DFT results

| compound | space group | lab value | functional | result |
|---|---|---|---|---|
| Nb3S2 | I4/mmm | - | r²SCAN+D3(BJ) | ρ_calc 6.724 g cm⁻³; mean distance to the closest neighbouring atom 2.555 Å; lattice constant a 3.333 Å; unit-cell parameter c 15.24 Å; average Nb-site bond length (first coordination sphere) 2.915 Å |
| ordered CaCd0.5Zn0.5Se2 | #38 | - | r2SCAN meta-GGA | ρ_calc 3.944 g cm⁻³; mean distance to the closest neighbouring atom 2.613 Å; lattice constant a 4.351 Å; unit-cell edge length b 8.735 Å; unit-cell parameter c 12.71 Å; average Ca-site bond length (4 nearest neighbors) 2.813 Å |
| Pt3SO5 | #146 | - | r²SCAN+D3(BJ) | ρ_calc 10.01 g cm⁻³; mean distance to the closest neighbouring atom 2.064 Å; lattice constant a 5.511 Å; average distance between O and its 3 nearest neighbours 2.056 Å; average distance between S and its 3 nearest neighbours 2.261 Å |
| Ga3PO7 | R3m | density 4.843 g/cm³ (trigonal, calculated from X-ray cell), a = 7.885, c = 6.727 Å (trigonal) | r2SCAN meta-GGA | ρ_calc 4.812 g cm⁻³; mean distance to the closest neighbouring atom 1.712 Å; lattice constant a 7.903 Å; unit-cell parameter c 6.739 Å; average Ga-site bond length (5 nearest neighbors) 1.932 Å |
| Sc3SiO | #127 | - | r2SCAN meta-GGA | ρ_calc 3.708 g cm⁻³; mean distance to the closest neighbouring atom 2.306 Å; lattice constant a 5.946 Å; unit-cell parameter c 4.534 Å; average O-site bond length (6 nearest neighbors) 2.200 Å |
| LaPdAsF | #129 | - | r2SCAN meta-GGA | ρ_calc 7.693 g cm⁻³; mean distance to the closest neighbouring atom 2.577 Å; lattice constant a 4.120 Å; unit-cell parameter c 8.628 Å; average Pd-site bond length (4 nearest neighbors) 2.558 Å |
| NaTlTeSe4 | Cm | - | r2SCAN meta-GGA | ρ_calc 5.503 g cm⁻³; mean distance to the closest neighbouring atom 2.689 Å; lattice constant a 10.38 Å; unit-cell edge length b 8.325 Å; unit-cell parameter c 5.190 Å; ∠(a, c) of the conventional cell 115.5 degrees |
| BaCuGa2 | #166 | - | r2SCAN meta-GGA | ρ_calc 5.939 g cm⁻³; mean distance to the closest neighbouring atom 2.757 Å; lattice constant a 4.241 Å; unit-cell parameter c 18.33 Å; average Cu-site bond length (6 nearest neighbors) 2.527 Å |
| Y3CuZn2 | #164 | - | r2SCAN meta-GGA | ρ_calc 5.792 g cm⁻³; mean distance to the closest neighbouring atom 3.039 Å; lattice constant a 4.988 Å; unit-cell parameter c 6.134 Å; average Cu-site bond length (8 nearest neighbors) 3.048 Å |
| AgIn2 | #225 | - | r2SCAN meta-GGA | ρ_calc 7.733 g cm⁻³; mean distance to the closest neighbouring atom 2.866 Å; lattice constant a 6.618 Å; average Ag-site bond length (8 nearest neighbors) 2.866 Å |
| scheelite-type scandium orthovanadate | - | ScVO4 (I41/amd): density 3600 kg/m³ | HSE06 hybrid DFT | ρ_calc 4.263 g cm⁻³; mean distance to the closest neighbouring atom 1.792 Å; lattice constant a 4.837 Å; unit-cell parameter c 10.65 Å; average distance between Sc and its 8 nearest neighbours 2.232 Å |
| CaAgZn2 | #166 | - | r2SCAN meta-GGA | ρ_calc 5.429 g cm⁻³; mean distance to the closest neighbouring atom 2.719 Å; lattice constant a 4.439 Å; unit-cell parameter c 14.99 Å; average Ca-site bond length (8 nearest neighbors) 3.181 Å |